[r²SCAN+rVV10] tetragonal ThTl2Cl6 [I4/mmm]: volumetric mass density = 4.64 g/cm3, atomisation energy per atom = 4.08 eV per atom
[r²SCAN+U] cubic FeKO3 [I4132]: volumetric mass density = 3.88 g/cm3, signed distance to the hull of all other phases (positive above) = 199 meV/atom
[r2SCAN] rhombohedral PtMgLi2Si [R3m]: volumetric mass density = 5.79 g/cm3, signed distance to the hull of all other phases (positive above) = 148 meV/atom, atomisation energy per atom = 3.50 eV per atom, density of states at the Fermi energy = 0.24 per eV per atom
[PBE] Ba2Sb2As [Fmmm]: volumetric mass density = 5.66 g/cm3, signed distance to the hull of all other phases (positive above) = 44 meV/atom, atomisation energy per atom = 3.28 eV per atom, density of states at the Fermi energy = 0.38 per eV per atom
[r²SCAN+rVV10] CoCl2 [Pa-3]: volumetric mass density = 3.95 g/cm3, signed distance to the hull of all other phases (positive above) = 144 meV/atom, atomisation energy per atom = 3.47 eV per atom [expt.: CoCl2 (CdCl2 type, R-3m): density = 3.356 g/cm³; CoCl2 (R-3m): cohesive energy = 3.47 eV per atom]
[r²SCAN+U] monoclinic V2NaO4 [C2/m]: volumetric mass density = 3.77 g/cm3, signed distance to the hull of all other phases (positive above) = 46 meV/atom
[r2SCAN] orthorhombic HfYO2N [Pna21]: volumetric mass density = 8.11 g/cm3, atomisation energy per atom = 7.31 eV per atom
[r²SCAN+rVV10] rhombohedral NiTlCl3 [R-3m]: volumetric mass density = 5.41 g/cm3, signed distance to the hull of all other phases (positive above) = 6 meV/atom, atomisation energy per atom = 3.41 eV per atom
[r²SCAN+U] MnRhSbO6 [P42nm]: volumetric mass density = 6.59 g/cm3, signed distance to the hull of all other phases (positive above) = 31 meV/atom
[r²SCAN+rVV10] tetragonal Ga2SrTe4 [I422]: volumetric mass density = 5.36 g/cm3, signed distance to the hull of all other phases (positive above) = 11 meV/atom, atomisation energy per atom = 3.44 eV per atom
[r2SCAN] CsCl-type RhMg [Pm-3m]: volumetric mass density = 7.16 g/cm3, atomisation energy per atom = 4.04 eV per atom, density of states at the Fermi energy = 0.45 per eV per atom
[r²SCAN+rVV10] trigonal Cd2AgLaTe4 [P3m1]: volumetric mass density = 5.96 g/cm3, signed distance to the hull of all other phases (positive above) = 47 meV/atom, atomisation energy per atom = 3.34 eV per atom
[r²SCAN+U] tetragonal Co2Cs5F12 [P4/m]: volumetric mass density = 4.42 g/cm3
[r2SCAN] orthorhombic Fe2SrAsN [Cmcm]: volumetric mass density = 6.15 g/cm3, signed distance to the hull of all other phases (positive above) = 34 meV/atom, atomisation energy per atom = 4.37 eV per atom, density of states at the Fermi energy = 0.11 per eV per atom
[PBE] tetragonal MgPr2Ge2 [P4/mbm]: volumetric mass density = 5.95 g/cm3, signed distance to the hull of all other phases (positive above) = -27 meV/atom, density of states at the Fermi energy = 0.40 per eV per atom
[PBE] tetragonal CoNbBC [P4/nmm]: volumetric mass density = 7.38 g/cm3, signed distance to the hull of all other phases (positive above) = 190 meV/atom, atomisation energy per atom = 6.82 eV per atom, density of states at the Fermi energy = 0.58 per eV per atom
[r2SCAN] monoclinic CdHgO2 [Cm]: volumetric mass density = 9.05 g/cm3, signed distance to the hull of all other phases (positive above) = 14 meV/atom, atomisation energy per atom = 2.64 eV per atom
[r2SCAN] monoclinic Al2SiO5 [P21/m]: volumetric mass density = 3.07 g/cm3, signed distance to the hull of all other phases (positive above) = 12 meV/atom, atomisation energy per atom = 6.45 eV per atom [expt.: Al2SiO5 (andalusite, Pnnm): density = 3.14 g/cm³ (293 K)]
[r2SCAN] rhombohedral BiSr3I3 [R-3c]: volumetric mass density = 4.90 g/cm3, signed distance to the hull of all other phases (positive above) = 8 meV/atom, atomisation energy per atom = 3.28 eV per atom
[r²SCAN+rVV10] γ-Sr2GeSe4: volumetric mass density = 4.66 g/cm3, signed distance to the hull of all other phases (positive above) = -12 meV/atom, atomisation energy per atom = 4.19 eV per atom [expt.: density = 4.66 g/cm³ (orthorhombic, calculated from lattice parameters)]
[PBE] tetragonal TlI [I41/a]: volumetric mass density = 6.26 g/cm3, signed distance to the hull of all other phases (positive above) = 58 meV/atom, atomisation energy per atom = 2.28 eV per atom [expt.: TlI (Cmcm): cohesive energy = 2.1 eV per atom; TlI (yellow, Cmcm): density = 7.09 g/cm³]
[r²SCAN+rVV10] α-PbF2 [Pnma], no spin: volumetric mass density = 8.71 g/cm3, atomisation energy per atom = 4.19 eV per atom [expt.: PbF2 (PbCl2 type, Pnma): cohesive energy = 244.2 kcal/mol; PbF2 (α, orthorhombic, Pnma): density = 8.24 g/cm³]
[r2SCAN] trigonal Ru2BaO6 [P-31m]: volumetric mass density = 5.34 g/cm3, atomisation energy per atom = 5.13 eV per atom
[r²SCAN+rVV10] rhombohedral Cu2TeCl6 [R-3]: volumetric mass density = 3.67 g/cm3, signed distance to the hull of all other phases (positive above) = 61 meV/atom, atomisation energy per atom = 2.77 eV per atom
[r2SCAN] monoclinic TaBiO3Te [P21/m]: volumetric mass density = 7.59 g/cm3, atomisation energy per atom = 5.45 eV per atom
[r2SCAN] orthorhombic Ru2BP [Pmn21]: volumetric mass density = 8.66 g/cm3, signed distance to the hull of all other phases (positive above) = 213 meV/atom, atomisation energy per atom = 5.82 eV per atom, density of states at the Fermi energy = 0.67 per eV per atom
[r²SCAN+rVV10] trigonal Na2KRb3P2 [P3m1]: volumetric mass density = 2.60 g/cm3, signed distance to the hull of all other phases (positive above) = 3 meV/atom, atomisation energy per atom = 1.98 eV per atom
[r2SCAN] rhombohedral Ni5Sb [R32]: volumetric mass density = 9.67 g/cm3, atomisation energy per atom = 4.32 eV per atom, density of states at the Fermi energy = 0.858 per eV per atom
[r²SCAN+rVV10] orthorhombic MnCoS2 [Pna21]: volumetric mass density = 3.83 g/cm3, signed distance to the hull of all other phases (positive above) = 19 meV/atom, atomisation energy per atom = 4.43 eV per atom
[PBE] double perovskite TiZnGd2O6: volumetric mass density = 7.28 g/cm3, signed distance to the hull of all other phases (positive above) = 52 meV/atom, atomisation energy per atom = 6.19 eV per atom
[r2SCAN] hexagonal Be3MgKF9 [P-6]: volumetric mass density = 2.40 g/cm3, signed distance to the hull of all other phases (positive above) = 45 meV/atom, atomisation energy per atom = 5.07 eV per atom
[r2SCAN] rhombohedral InRh3Ba2 [R-3m]: volumetric mass density = 8.80 g/cm3, signed distance to the hull of all other phases (positive above) = 7 meV/atom, atomisation energy per atom = 4.14 eV per atom, density of states at the Fermi energy = 0.39 per eV per atom